When V2O3 (R-3c) is measured, the work function is 4.9 eV (average for clean surface).
Task: estimate the GGA-PBEsol result for the (100) surface of V2O3 [C2/m] (9.9 Å film).
Answer: work function Φ 5.05 eV

Q: What does GGA-PBEsol give for the (100) surface of Ta4N5 [I4/m] (10.2 Å film)?
A: The work function Φ is 3.18 eV.

Task: estimate the MACE-MPA-0+D3(BJ) (machine-learned potential) result for tetragonal O6Pb2SnTi [I4mm, #107].
Answer: E_f -2.06 eV/atom

Q: What does Hartree-Fock give for a neutral Br-on-I antisite in Ba2F2BrI [P4mm] (24-atom cell)?
A: The calculated max. energy gap near E_F is 11.87 eV and the calculated E_gap (HOMO-LUMO) is 11.87 eV.

Q: What does rev-vdW-DF2 give for Ga substituting for Si in HfSiC2 [P-4m2] (1 in 8) (remark: doubtful: it includes the strain energy of another functional's geometry)?
A: The substitution energy E_sub is 0.77 eV.

Q: What does vdW-DF-cx give for the Pt(Ru) defect (5-fold site) in orthorhombic LaRu2Sb2 [Cmme, #67] (1 in 12) (remark: doubtful: it includes the strain energy of another functional's geometry)?
A: The substitution energy E_sub is -1.24 eV.

Q: What does HSE06 hybrid DFT give for the (110) surface plane of tetragonal Cu5Rh [P4/mmm, #123] (3.7 Å film) (remark: doubtful: it includes the strain energy of another functional's geometry)?
A: The E_surf is 1.60 J/m2.

Q: What does HSE06 hybrid DFT give for the Zn(Mg) defect (4-fold site) in trigonal magnesium germanide [P31m, #157] (1 in 18)?
A: The substitution energy E_sub is 0.35 eV.

Task: estimate the r²SCAN+D3(BJ)-ATM result for the (100) surface plane of tetragonal IrO4Rb4 [I4/m, #87] (12.2 Å film) (remark: not the ground state).
Answer: E_vac − E_CBM 1.01 eV

Q: What does PET-MAD-S 1.6+D3(BJ) (machine-learned potential) give for Cl substituting for Se (site 4 of 6) in HfZr3Se6Te2 [Cm] (1 in 24)?
A: The substitution energy E_sub is -0.82 eV.

Q: What does r2SCAN meta-GGA give for a neutral Si-on-Ge antisite (site 5 of 11) in Sn2Ge11Si3 [Pm] (32-atom cell, from the pure elements)?
A: The formation energy E_f is 0.13 eV.

Task: estimate the r²SCAN+SOC result for a neutral Ba vacancy (next to 2 Al and 10 Ga) in Ba2Ga3Al [Fmmm] (24-atom cell, from the pure elements) (remark: doubtful: it includes the strain energy of another functional's geometry).
Answer: formation energy E_f 3.31 eV

Task: estimate the r2SCAN meta-GGA result for orthorhombic InN3Sc2 [Pmmn, #59].
Answer: mean atomic volume 11.8 Å^3/atom

Q: What does SevenNet-0 (machine-learned potential) give for triclinic Co4FeNi7 [P-1, #2]?
A: The VRH shear modulus G is 66.80 GPa, the Hill-averaged Young's modulus is 180.3 GPa, the ν_H is 0.349, the isotropic aggregate V_P is 5.708 km/s, the transverse sound velocity v_t of the polycrystalline aggregate is 2.747 km/s and the θ_D from the mean sound velocity is 413.6 K.

Q: What does r²SCAN+rVV10 give for the Au(Cu) defect (4-fold site) in tetragonal As4Ca2Cu3Mg [P-4m2, #115] (1 in 12)?
A: The density of states within about 0.4 eV of the Fermi energy is 0.131 states/eV per atom.

Q: What does GGA-PBEsol give for the Ga(Ni) defect (next to 4 Ni, 4 Pd and 4 Pt) in tetragonal FeNi3Pd3Pt [P-4m2, #115] (1 in 12)?
A: The cell parameter a is 3.702 Å, the lattice parameter c is 7.552 Å, the ⟨d_NN⟩ (dopant site, 12-fold coordination) is 2.658 Å and the atomic volume change ΔΩ/Ω_0 is 0.700 %.

Q: What does MACE-MPA-0 (machine-learned potential) give for the Se(Te) defect in tetragonal bismuth oxytelluride [I4/mmm, #139] (1 in 5)?
A: The substitution energy E_sub is -0.21 eV.

Q: What does GGA-PBEsol give for Hf substituting for Yb (20-fold site) in YbCuAl2 [C2/m] (1 in 9)?
A: The substitution energy E_sub is 0.90 eV.

Q: What does vdW-DF3-opt2 give for tetragonal Mo4Si3V [I4/mcm, #140]?
A: The density of states within about 0.4 eV of the Fermi energy is 0.641 states/eV per atom.

Q: What does HSE06 hybrid DFT give for the V(Ti)⁰ defect in rhombohedral AlCoPtTi [R3m, #160] (32-atom cell)?
A: The calculated max. energy gap near E_F is 0.367 eV and the calculated E_gap (HOMO-LUMO) is 0.000 eV.

Task: estimate the r2SCAN meta-GGA result for the Cl(S) defect (site 3 of 4) in triclinic ReS4Ta [P-1, #2] (1 in 24).
Answer: density of states within about 0.4 eV of the Fermi energy 0.237 states/eV per atom

Task: estimate the GGA-PBEsol result for the (010) surface plane of orthorhombic TaTiW2 [Imm2, #44] (9.0 Å film).
Answer: work function Φ 4.80 eV

Task: estimate the PET-MAD-S 1.6 (machine-learned potential) result for orthorhombic Mo3NbW2 [Cmmm, #65].
Answer: B_0 189 GPa

Q: What does r²SCAN+SOC give for the Bi(Sn) defect (site 1 of 4) in monoclinic Ge3Sn2 [Cm, #8] (1 in 12)?
A: The density of states within about 0.4 eV of the Fermi energy is 0.157 states/eV per atom.